{"compound": "hydroxylated α-cristobalite SiO2(101) (single silanols, 4.9 OH/nm²)", "system": "C atom (in C7H9O2Si; bonded to H and 2 C; one of 5 alike) of the adsorbed product of the step O-SiPh(OMe)2* + H2O → O-SiPh(OH)(OMe)* + MeOH (earlier: SiPh(OMe)3 binds at O-H and loses OMe as MeOH), at a coverage of 0.61/nm²", "method": "r2SCAN on r2SCAN+rVV10 geometries", "remark": "the product may have lower forms", "Bader charge on C in the ground state [e]": -0.04, "C Bader charge (core-hole state, incl. hole charge) [e]": -1.21, "adsorbate's uptake of Bader electrons in response to core ionisation (overstates the charge transfer)": 0.06, "initial-state ΔBE(C 1s) range across like atoms (max − min) [eV]": 0.18}
{"compound": "amorphous InGaZnO4 of low density (5.53 g/cm³)", "system": "O atom (bonded to 1 In and 2 Ga; 3.22 Å from the defect) at interstitial H (charge -1; as a hydroxyl; nearest metals Ga at 2.4 Å, Zn at 2.5 Å, Ga at 2.7 Å, In at 2.9 Å and Zn at 3.0 Å)", "method": "HSE06 on r2SCAN geometries", "remark": "such values missed their lab check; a learned potential made the glass; metals trap two of the electrons, and in HSE06 such forms are almost never as stable as charge +1; includes a lasting rearrangement of the glass", "¹⁷O quadrupolar coupling constant C_Q [MHz]": 6.13}
{"compound": "OH-functionalized silicon (111) with a single Si-OH bond at each outermost atom", "system": "etch step (*Si)3Si(OH) + HCl(g) → (*Si)3SiCl + H2O(g) (HCl replacing OH), simulation cell of 1.15 nm²", "method": "RPBE//r2SCAN+rVV10", "remark": "r2SCAN+rVV10 missed its lab check on barriers; a higher saddle may lie on the way; a lower path may exist; the saddle covers only a later part of the step; the saddle covers only part of the step", "Ea,rev (from adsorbed products) [eV]": 0.61}
{"compound": "substitutional fluorine impurity (F_O) in amorphous Ga2O3", "system": "O site, d(Ga–O) = 1.85, 1.85, 1.96 Å in the defect-free cell, EF = E_CBM, chemical potentials from ½F2 and ½O2", "method": "HISS", "remark": "a learned potential made the glass; not checked against measurements; one site in one model", "formation energy in charge state +1 [eV]": 0.10}
{"compound": "amorphous MoO3 surface bearing 4.1 OH groups per square nanometer, a model of the native oxide on Mo metal", "system": "reaction C3H9Si* + H2O → C3H10OSi + H* at a full inhibitor layer of (dimethylamino)trimethylsilane (bound by SiMe3(NMe2) + H* → SiC3H9* + C2H7N; 2.7 per nm²), 1.46 nm² supercell, gas pressure 10 Pa", "method": "transition-state theory on r2SCAN+rVV10", "remark": "this method missed its lab check on layers' densities and losses; an approximate top, which may be no true saddle; one patch of a glass that a learned potential made; the loss may only thin the layer; with estimated vibrations", "log₁₀ of the net reaction rate per surface site (s⁻¹) at 150 °C, side reactions ignored": -9.9, "log₁₀ of the net reaction rate per surface site (s⁻¹) at 250 °C, side reactions ignored": -7.8, "log₁₀ of the net reaction rate per surface site (s⁻¹) at 350 °C, side reactions ignored": -6.5, "log₁₀ of the net reaction rate per surface site (s⁻¹) at 450 °C, side reactions ignored": -5.4}
{"compound": "gas-phase reaction cyclo[CH(SiI3)CHCHCHCH] → cyclo[CHCHCHCHCHI] + SiI2", "method": "ωB97M-V//PBE0-D3(BJ)", "remark": "not checked against measurements", "ΔH_rxn at 298 K [kJ/mol]": 275.5}
{"compound": "amorphous HfO2/amorphous InGaZnO4 heterostructure", "system": "O atom (bonded to 3 Ga at 1.88 to 2.00 Å; 2.9 Å from the defect's centre; 4.8 Å into the amorphous InGaZnO4 from the interface) at an O vacancy (charge 0; 6.5 Å into the amorphous InGaZnO4 from the interface) in a stack", "method": "r2SCAN ΔSCF on HSE06 geometries", "remark": "atoms' shifts narrowly missed their lab check; one small model of the interface", "change in the same atom's O 1s binding energy on introducing the defect [eV]": -0.38}
{"compound": "the aqueous cleavage of the Ti-N bond of Ti(OOH)(OH)2-NHTi(OH)3 (a cluster model of titanium nitride in peroxide) by H3PO4", "system": "3 further explicit waters, etchant at 1 mol/L, a path on which the metal first binds the new group", "method": "LC-ωPBE-D3(BJ)/SMD//B3LYP-D4", "remark": "this method missed its lab check; includes the metal's uptake of water; the metal may hold too few waters; forms with a further bridge, which can be much lower, were left out", "complexation free energy at 25 °C (reactant complex minus separated reactants) [kJ/mol]": -10.7, "ΔG‡(TS1) vs. separated reactants (Ti–O formation, 25 °C) [kJ/mol]": 21.5, "G_rel of the 1st intermediate (intact bond, new metal-bound group other than H2O, T = 25 °C, referenced to separated reactants) [kJ/mol]": 10.8, "G(INT2) − G(separated reactants) at 25 °C (bond intact, new non-aqua ligand on the metal) [kJ/mol]": -37.7, "ΔG(separated reactants → Ti-N cleavage TS3) at 25 °C [kJ/mol]": -0.8, "G_rel of the product complex (25 °C, reference: infinitely separated reactants) [kJ/mol]": -85.1}
{"compound": "4H-SiC", "system": "native C interstitial, 4H polytype, charge +1, spin 1/2, about C1 symmetry, nucleus: Si with 4 C at 1.83 to 1.88 Å, 2.58 Å from the atom with the most spin, mean of 2 alike", "method": "HSE06", "remark": "the isotropic part lacks core polarization", "²⁹Si HFC Axx (principal value of smallest magnitude) [MHz]": -59.6, "²⁹Si hyperfine parameter A2 (principal values ordered by magnitude) [MHz]": -60.4, "largest-magnitude principal component of A(²⁹Si) [MHz]": -80.0}
{"compound": "TaN", "space_group": "Fm-3m, No. 225", "system": "sheared along [110] on (001), cell otherwise free to relax", "method": "r2SCAN", "remark": "in r2SCAN the structure is unstable, or nearly so, even before it's strained", "relative change in shear-plane spacing at 16.6% shear strain [%]": 0.3, "relative change in shear-plane spacing at 17.5% shear strain [%]": 0.3, "relative change in shear-plane spacing at 21% shear strain [%]": 0.3, "relative change in shear-plane spacing at 24.5% shear strain [%]": 0.4, "relative change in shear-plane spacing at 28% shear strain [%]": 0.6, "relative change in shear-plane spacing at 31.5% shear strain [%]": 0.9}
{"compound": "the reaction H2* → 2 H* on Rh(111) precovered with 7.9 O per nm²", "system": "1.01 nm² cell", "method": "harmonic transition-state theory on RPBE//rev-vdW-DF2", "remark": "the layer rearranges into a higher form than its reference, and a lower one may exist; the search may have missed a lower arrangement of the layer; getting through the layer probably has a higher barrier", "log10(kf/s⁻¹) at 200 °C": 6.0, "log10(kf/s⁻¹) at 300 °C": 6.7, "log10(kf/s⁻¹) at 400 °C": 7.2, "log10 of the backward rate constant in site⁻¹ s⁻¹ at 300 °C and unit coverages": 9.2, "log10 of the unblocked reaction probability per gas-surface encounter at 300 °C (no blocking by the layer)": -5.7}
{"compound": "(0001) surface of β-Si3N4 bearing 6.0 NH2 and 6.0 NH per square nanometer", "system": "band of the bend of NH bonded to two Si (mixed with the antisymmetric Si-N stretch of NH bonded to two Si; one mode per cell) at the reacting site after the step N-H* + Hf(NEtMe)4 → N-Hf(NEtMe)3* + HNEtMe, in-plane cell area of 1.5 nm²", "method": "PBEsol", "remark": "not checked against measurements; the product may have lower forms; rough, from few k-points", "IR band intensity per simulation cell (sum over both field directions parallel to the surface) [km/mol]": 520}
{"compound": "a single W adatom on one layer of pseudomorphic Zn on Cu(111)", "method": "r2SCAN+rVV10", "remark": "this method missed its lab check on metal adatoms; the adatom is metastable, as it's lower once it enters or rearranges the surface; functionals disagree on its spin; the added element's arrangement is assumed", "adatom adsorption energy, E_ads = E(slab+atom) − E(slab) − E(atom) [eV]": -3.152}
{"compound": "gas-phase dissociative electron attachment e⁻ + Cu(acac)(N2) → Cu(N2)⁻ + acac", "system": "acac: acetylacetonato", "method": "B2GP-PLYP-D3(BJ)//ωB97X-D3(BJ)", "remark": "not checked against measurements", "thermochemical threshold at 0 K [eV]": 3.28}
{"compound": "the gas-phase dissociation MnI(CO)4 → MnI(CO)3 + CO", "method": "r2SCAN-D4//ωB97X-D3(BJ)", "remark": "not checked against measurements; a ground state's spin is unsure", "BDE at 0 K [eV]": 1.35}
{"compound": "a-InGaZnO (In:Ga:Zn = 2:1:1)", "system": "O atom (neighbours Ga at 1.85 Å (which has 4 O), Zn at 1.95 Å (4 O), Zn at 2.05 Å (5 O), Zn at 2.07 Å (4 O); 2.57 Å from the defect) at interstitial H (charge -1; as H on metal; nearest metals Zn at 1.7 Å, Zn at 1.8 Å, In at 2.1 Å, In at 3.1 Å and In at 3.3 Å)", "method": "LAK on r2SCAN geometries", "remark": "such values missed their lab check; a learned potential made the glass; usually not the lowest form at this charge; the sign means little, as η is near 1", "¹⁷O quadrupolar coupling constant C_Q [MHz]": -2.28, "ηQ": 0.91}
{"compound": "amorphous InZnO_x (In/Zn = 1/1)", "system": "Zn atom (bonded to 4 O and 1 H; to 4 O without the defect; 2.01 Å from the defect) at interstitial H (charge -1; as H on metal; nearest metals Zn at 1.8 Å, In at 1.9 Å, Zn at 2.0 Å, Zn at 3.0 Å and In at 3.1 Å)", "method": "LAK on r2SCAN geometries", "remark": "such values missed their lab check; a learned potential made the glass; it may ionize in a larger cell; usually not the lowest form at this charge", "zinc-67 quadrupolar coupling C_Q [MHz]": -7.7}
{"compound": "gaseous NbBr", "method": "ωB97M(2)//PBE0-D3(BJ)", "energy of the broken-symmetry triplet relative to the quintet [kJ/mol]": 62.9}
{"compound": "adsorbate-free Mo (110) facet", "system": "C atom (bonded to 3 H and Ga, and to Mo of the surface; one of 3 alike) of intact adsorbed GaMe3, at a coverage of 0.89/nm²", "method": "r2SCAN ΔSCF on r2SCAN+rVV10 geometries", "remark": "its lab check passed, but had no case like this; at best metastable, as a reacted form is lower", "C 1s binding energy (referenced to the Fermi level, calibrated to one measured line) [eV]": 283.57}
{"compound": "O vacancy with added N near the interface of monoclinic HfO2(001) on amorphous SiO2", "system": "distance to interface 1 = 0.2 Å, in m-HfO2", "method": "HISS", "remark": "one site in one model; not checked against measurements", "binding energy Eb referenced to an isolated N atom, positive for a bound state, with the defect charge unchanged at 0 [eV]": 5.47, "binding energy Eb referenced to an isolated N atom, positive for a bound state, with the defect charge unchanged at -1 [eV]": 8.64, "binding energy (positive if bound) relative to a free N atom (Fermi level at the CBM of monoclinic HfO2) [eV]": 8.42}
{"compound": "t-ZrO2:Gd (P42/nmc) with 6.25% Gd on the cation sublattice and 1.56% charge-compensating V_O on the O sublattice", "system": "on a (111) polar-phase template at +2% epitaxial strain, in its own energetically favored orientation, one Zr30Gd2O63 quasirandom configuration", "method": "r2SCAN", "remark": "not checked against measurements; the tetragonal cell is distorted, and is tetragonal only on average", "shortest pseudocubic lattice parameter [Å]": 5.146, "middle pseudocubic lattice parameter [Å]": 5.166, "longest pseudocubic axis [Å]": 5.264}
{"compound": "cubic Y2O3", "system": "P-on-O substitution", "method": "G₀W₀@r2SCAN + r2SCAN relaxation energies", "remark": "an unsure finite-size correction; the host's gap may be too narrow; not converged with the cell's size; not checked against measurements", "E(5+/+) - E_VBM [eV]": 2.61}
{"compound": "fluorinated rutile SnO2(110), with 9.3 F per nm²", "system": "top Sn atom (originally bonded to 5 O and 1 F) carrying 1 Cl (the surface has 1 F fewer), 1.29 nm² cell", "method": "r2SCAN+rVV10", "remark": "sensitive to the slab's thickness", "atoms-in-molecules (AIM) Bader charge of Sn [e]": 2.50, "Δz of the Sn atom (positive outward) [Å]": 0.05, "shortest Sn–surface bond length [Å]": 2.10, "number of bonds anchoring the tin atom to the surface that remain": 5}
{"compound": "reaction Ni(EtCp)2* + H* → Ni(EtCp)* + EtCpH* on Ni/Si-terminated NiSi(111)", "system": "EtCpH: 1-ethylcyclopentadiene", "method": "optB88-vdW//rev-vdW-DF2", "remark": "this method puts whole depositions too far uphill", "energy of reaction with all species adsorbed separately [eV]": -2.23}
{"compound": "amorphous Ga-Zn oxide (Ga:Zn = 5:1)", "system": "O atom (bonded to 4 Ga at 1.84 to 2.30 Å), defect-free, quenched sample 2", "method": "r2SCAN with semicore states", "remark": "such values missed their lab check; a learned potential made the glass", "¹⁷O quadrupolar coupling constant C_Q [MHz]": 2.74}
{"compound": "gas-phase reaction YCl2(SMe) → YCl2 + SMe", "method": "a collision-limit estimate on CCSD(T)//PBE0-D3(BJ)", "remark": "not checked against measurements", "upper limit of log10 k∞ (k∞ in s⁻¹) at 200 °C": -22.0, "upper limit of log10 k∞ (k∞ in s⁻¹) at 300 °C": -15.0, "upper limit of log10 k∞ (k∞ in s⁻¹) at 400 °C": -10.0}
{"compound": "H interstitial at the coincidence-lattice interface between Al3Sc(111) and Ti-terminated TiN(111)", "system": "one solute per 0.87 nm² of interface, lattice-matched at 1:4 surface cells with a 0° twist, mismatch strain of -3.4% and -3.4% taken up by TiN", "method": "r2SCAN", "remark": "this method missed its lab check; an idealized interface, with no sites tried inside the TiN; the conductor would break within itself first", "Rice-Wang embrittlement energy per solute atom, signed negative for embrittlers and positive for cohesion enhancers, solute ending up on the Al3Sc fracture surface [eV]": 0.18, "shift in the work of separation per unit interface area due to segregation, for cleavage leaving the solute on Al3Sc [J m⁻²]": 0.03}
{"compound": "O interstitial in an Mo(110)/amorphous Al2O3/Mo(110) stack", "system": "distance to the outermost electrode plane 2.1 Å, interface 1, sheet density 8.9×10¹³ cm⁻²", "method": "LAK", "remark": "one site in one model; only its sign was checked against measurements", "ΔΦB,n (> 0 when the effective work function increases) [eV]": -0.06}
{"compound": "monolayer WS2 on monolayer MoS2 in the antiparallel AbA CbC configuration", "system": "sites listed from the bottom up, capitals for anions, layers strained to match, external perpendicular electric field D/ε_0, positive pointing up, clamped ions", "method": "LDA", "remark": "not checked against measurements", "energy relative to AbA BaB stacking at -2 V/nm [meV per unit cell]": 27.52, "energy relative to AbA BaB stacking at -1 V/nm [meV per unit cell]": 27.55, "energy relative to AbA BaB stacking at -0.4 V/nm [meV per unit cell]": 27.56, "energy relative to AbA BaB stacking at 0 V/nm [meV per unit cell]": 27.56, "energy relative to AbA BaB stacking at 0.4 V/nm [meV per unit cell]": 27.57, "energy relative to AbA BaB stacking at 1 V/nm [meV per unit cell]": 27.57}
{"compound": "free pair of neutral hydrogen and tellurium atoms", "system": "lowest-energy electronic state found", "method": "scalar-relativistic r2SCAN", "energy of the next electron configuration found above the lowest at 0.05 Å separation [eV]": 0.20, "energy of the next electron configuration found above the lowest at 0.07 Å separation [eV]": 0.25, "energy of the next electron configuration found above the lowest at 0.1 Å separation [eV]": 0.38, "energy of the next electron configuration found above the lowest at 0.125 Å separation [eV]": 0.43, "energy of the next electron configuration found above the lowest at 0.15 Å separation [eV]": 0.43, "energy of the next electron configuration found above the lowest at 0.2 Å separation [eV]": 0.53}
{"compound": "amorphous InZnO_x (In/Zn = 5/1)", "system": "In atom (bonded to 6 O at 2.07 to 2.31 Å), quenched, defect-free, sample ID 1", "method": "r2SCAN", "remark": "such values missed their lab check, which had only other elements; a learned potential made the glass", "C_Q (e²qQ/h) of ¹¹⁵In [MHz]": 97, "ηQ": 0.82}
{"compound": "the gas-phase dissociation CF2I → CF2 + I", "method": "B2GP-PLYP-D3(BJ)//ωB97X-D3(BJ)", "remark": "not checked against measurements", "BDE at 0 K [eV]": 0.82}